| Compound | Symmetry | Method | Remark | ΔE_mix vs. P-3m1 Nb2C and P-3m1 Hf2C [meV atom⁻¹] |
|---|---|---|---|---|
| HfNbC | Cm | HSE06 | doubtful: the cell and its end members may not have kept one structure | 29.4 |